Calculated properties

With r²SCAN, we obtain for the (1 1 0) surface plane of AlCu2Mn Heusler alloy (6.2 Å thick) a magnetic moment of 1.02 μB/atom.
Calculations on the (1 0 0) surface plane of monoclinic KRbSb2S4 [C2] (7.6 Å thick) with HISS yield an ionization potential of 4.90 eV.
With GGA-PBEsol, we obtain for tetragonal Al3CuRu2 [P4/mmm] a volume of 13.1 Å³/atom.
With r²SCAN, we obtain for a 2D sheet of monoclinic InBiTe3 [P21/m] (2-layer-thick film) an ionization potential of 5.24 eV.
Calculations on tetragonal FeTa5 [P4/mmm] with r²SCAN yield a magnetic moment of 0.09 μB/atom.
Calculations on a neutral Ir vacancy in tetragonal Ir2Hf2La [I4/mmm] (vs. pure elements, 25 atoms/cell) with GGA-PBEsol yield a formation energy of 3.93 eV.
Calculations on orthorhombic CuTiB [Cmcm] with GGA-PBEsol yield a bulk modulus of 197 GPa.
With BEEF-vdW, we obtain for the (010) surface of InGaN2 [Pmc21] (11.6 Å film) (remark: doubtful: it includes the strain energy of another functional's geometry) a surface energy of 1.45 J/m2.
With HSE, we obtain for TlHfSe2Cl [P21/m] a computed smallest direct gap of 1.796 eV.
Calculations on monoclinic Co3MgO6 [C2/m] with r2SCAN+rVV10 yield a density of states within about 0.4 eV of the Fermi level of 0.490 states/eV per atom, a spin polarisation near the Fermi level of -61.98 % and a largest spin moment on one atom of 0.268 μB.
With GGA-PBEsol, we obtain for a neutral Zr vacancy in cubic zirconium trialuminide (32-atom supercell, Al-rich conditions) a formation energy of -0.13 eV.
With r2SCAN+rVV10, we obtain for CaPb2Br6 [C2/m] a formation energy of -1.67 eV/atom.
With HISS, we obtain for the (1 1 0) surface plane of monoclinic Rb2TeO2F4 [C2/m] (5.2 Å thick) a computed band gap of 6.23 eV.
Calculations on a neutral He interstitial in tetragonal Bi5Ba8Se [I-4] (vs. pure elements, 28 atoms/cell) with GGA-PBEsol yield a formation energy of 0.53 eV.
Calculations on rhombohedral Ta2Hf2C3 [R3m] with r²SCAN yield a formation energy of -0.83 eV/atom.
Calculations on rhombohedral PdNb3S6 [R-3] with PET-OMAD-S (machine-learned potential) yield a lowest optical phonon at the zone centre (negative if imaginary) of -47.69 cm⁻¹.
With r²SCAN, we obtain for a neutral Se vacancy (site 2 of 3) in a sheet of In2Ga2Se3Te (32-atom cell, from the pure elements) a formation energy of 2.39 eV.
Calculations on the (1 0 1) surface plane of tetragonal Ni4PtSc5 [P4/mmm] (9.3 Å thick) with r²SCAN yield a mean distance to the nearest neighbour of 2.617 Å, a distance between the film's outermost nuclei of 8.680 Å and a shortest distance between two atoms of 2.522 Å.
With HISS, we obtain for the (110) surface of Zr2CoNiSb2 [I-42d] (6.4 Å film) (remark: doubtful: it includes the strain energy of another functional's geometry) a surface energy of 1.58 J/m2.
Calculations on the (010) surface of InBiS2 [C2/m] (3.7 Å film) with LDA yield an ionization potential of 5.40 eV.
With LDA, we obtain for a 2D sheet of monoclinic PdTaTe2 [P21/c] (1-layer) a computed band gap of 0.00 eV.
Calculations on triclinic PtSnTe4 [P-1] with OFR2 yield a computed band gap of 0.00 eV.
With GGA-PBEsol, we obtain for the (11-20) surface plane of rhombohedral HgCd2MgTe4 [R3m] (9.2 Å thick) an electron affinity of 3.95 eV.
Calculations on the (0 0 1) surface plane of tetragonal TiHf4N5 [I4/m] (4.5 Å thick) with r²SCAN yield a work function of 2.76 eV.
With GGA-PBEsol, we obtain for the (1 1 0) surface plane of tetragonal BiAu2Mg [P4/mmm] (4.8 Å thick) a work function of 3.87 eV.
Calculations on monoclinic arsenic(V) sulfide (As2S5) [C2/c] with HSE06+D3(BJ) yield a formation energy of -0.15 eV/atom. Experimentally, As2S5 (amorphous) has a formation enthalpy of -146 kJ/mol, or -0.216 eV/atom (298.15 K).
With vdW-DF2, we obtain for the (1 1 0) surface plane of cubic AlFeMnV [F-43m] (4.0 Å thick) (remark: doubtful: it includes the strain energy of another functional's geometry) a surface energy of 1.81 J/m2.
With BEEF-vdW, we obtain for a neutral Al vacancy in trigonal Al2Ta5TiC4 [P-3m1] (48-atom host supercell) a density of states within about 0.4 eV of the Fermi level of 0.337 states/eV per atom.
With HSE, we obtain for a thin (100)-oriented layer of AuPtLaSi2 (film thickness ~11 Å, plane indexed on the ordered lattice) a density of states within about 0.2 eV of the Fermi level of 0.374 states/eV per atom.
Calculations on a thin (11-20)-oriented layer of Fe2LaSi (roughly 8 angstroms thick, using the ordered phase's crystallographic axes, outermost iron atoms replaced by nickel) with r²SCAN yield a density of states within about 0.2 eV of the Fermi level of 0.705 states/eV per atom, a spin polarisation near the Fermi level of -23.78 % and a largest spin moment on one atom of 2.424 μB.
With HISS, we obtain for the (100) surface of CsBi2F7 [Cmmm] (14.5 Å film) an ionization potential of 7.76 eV.
With PET-OMat-S (machine-learned potential), we obtain for Sc-site Y (site 2 of 2) in monoclinic Sc6PTe3Se2 [C2/m] (sublattice concentration 1/18) a substitution energy of -0.26 eV.